Calculated properties

According to r2SCAN meta-GGA, cubic CoAl$_{2}$ (Fd-3m, cubic) has a mass that the first step takes up as F2 of 50.5 %.